First-principles data

crystal; symmetry; system; theory; result
NbTaCSe2; P3m1; freestanding sheet, 2-layer-thick film; r2SCAN+D3(BJ); calculated E_gap 0.00 eV
CuAsSe2; Pnma; freestanding sheet, 2-layer-thick film; r2SCAN+D3(BJ); cleaving energy 0.65 J/m^2
Al2Pd4YCa(11-20) slab; P-6m2; slab thickness = 8.6 Å; HSE12s; work function φ 3.71 eV
CsH2N; P1; carbon replacing nitrogen, 1-in-8 replacement; GGA-PBEsol; "total magnetic moment per cell 1 μB; highest spin magnetic moment among all atomic sites 0.202 μB"